Relaxed structures from a DFT study of SiClI adsorbed on Si-terminated HfSi(210) (axes b < c < a)

They can include metastable forms and reference structures, such as a clean host or a free molecule. Learned potentials proposed many of the starting structures, and made any amorphous part.

A slab (ClHf24ISi25), relaxed in rev-vdW-DF2 with the first 20 atoms held:
51
Lattice="11.48 0 0 -4.7718 9.3161 0 0 0 22.5" pbc="T T F"
Si 0.788 1.233 6
Si 4.815 4.577 6
Si -1.598 5.891 6
Si 2.429 9.235 6
Hf 9.566 1.217 6.156
Hf 3.223 2.393 6.156
Hf 7.18 5.875 6.156
Hf 0.837 7.051 6.156
Hf 6.514 2.595 6.669
Hf 0.172 3.771 6.669
Hf 4.129 7.253 6.669
Hf -2.214 8.428 6.669
Si 4.923 0.411 6.825
Si 8.95 3.754 6.825
Si 2.537 5.069 6.825
Si 6.564 8.412 6.825
Si 2.329 3.303 8.543
Si 7.395 4.618 8.543
Si -0.057 7.961 8.543
Si 5.009 9.276 8.543
Hf 4.692 4.614 8.741
Hf 0.744 1.105 8.761
Hf -1.641 5.766 8.758
Hf 2.305 9.262 8.75
Hf 4.027 1.346 9.235
Hf 9.184 2.486 9.242
Hf 1.645 5.997 9.229
Si 6.465 2.521 9.342
Si 0.081 3.758 9.346
Hf 6.797 7.145 9.258
Si 4.083 7.165 9.425
Si -2.3 8.427 9.377
Hf 2.255 3.365 11.173
Hf 7.437 4.506 11.174
Hf -0.103 8.018 11.17
Hf 5.006 9.202 11.204
Si -0.133 2.107 11.311
Si 4.979 3.335 11.296
Si -2.457 6.75 11.32
Si 2.592 7.985 11.351
Hf 6.767 1.253 11.62
Hf -0.787 4.742 11.625
Hf 1.615 0.118 11.746
Hf 4.344 5.876 11.939
Si 4.052 1.235 12.024
Si 1.559 5.887 12.015
Si 6.768 7.072 12.027
Si 9.065 2.553 12.052
Si 6.018 8.656 13.58
Cl 4.309 5.533 14.29
I 1.545 0.291 14.654
